Calculations on the Mn_Ti–V_O pair at a (100)-oriented 180° domain wall of tetragonal PbTiO3 (with a and b clamped to SrTiO3, charge 0, defect at (0.5, 0.5, 0.5) and (0.5, 0.5, 0) of the non-polar parent's cell, one defect per 65 Å² of wall) with HSE06 on r²SCAN+rVV10 geometries (remark: not checked against measurements; the defect partly reverses its neighbours) yield an absolute domain-to-domain energy difference of the defect of 0.304 eV.